Simulation summary

Compound	Symmetry	Functional	Volume [Å³ per atom]
Cu2AgF4	Cmmm	GGA-PBE	14.9